Computed values

* clean (110)-oriented InP surface, surface In atom (bonded to 3 P, and to Cl of the adsorbate; 0.3 Å below the adsorbate-free surface's top heavy atom) beside reacted HCl (split into Cl (on In) and H (on P)), adsorption density 0.68 nm⁻²: HSE06 ΔSCF on r²SCAN+rVV10 geometries (remark: its lab check passed, but had no case like this; its calibration, in a metal, may not carry over; other products may be lower) In 3d5/2 core ionization energy (relative to the vacuum level of the surface with no adsorbate, calibrated using one experimental peak) 448.85 eV
* pristine surface of amorphous InGaZnO4, surface In atom (bonded to 3 O, and to C of the adsorbate; 0.5 Å below the adsorbate-free surface's top heavy atom) beside reacted ZnEt2 (split into C2H5Zn (on O) and C2H5 (on In)), adsorption density 0.86 nm⁻²: PBEsol ΔSCF on r²SCAN+rVV10 geometries (remark: its lab check passed, but had no case like this; one small patch, and a learned potential made the glass; its calibration, in a metal, may not carry over; other products may be lower) In 3d5/2 core ionization energy (relative to the vacuum level of the surface with no adsorbate, calibrated using one experimental peak) 450.10 eV
* hydroxylated bixbyite In2O3(111), with 3.4 bridging OH per nm², surface In atom (bonded to 5 O; 1.3 Å below the surface's top heavy atom; one of 3 alike): r²SCAN ΔSCF on r²SCAN+rVV10 geometries (remark: its calibration, in a metal, may not carry over) In 3d5/2 binding energy (referenced to the vacuum level, calibrated to one measured line) 448.44 eV
* (101) surface of α-cristobalite SiO2 bearing 2.4 trimethylsiloxy and 2.4 OH groups per square nanometer, In atom (bonded to 3 C, and to O of the surface) of intact adsorbed InMe3, adsorption density 0.61 nm⁻²: PBEsol ΔSCF on r²SCAN+rVV10 geometries (remark: its lab check passed, but had no case like this; one of several forms of this termination; its calibration, in a metal, may not carry over) In 3d5/2 core ionization energy (relative to the vacuum level of the surface with no adsorbate, calibrated using one experimental peak) 448.65 eV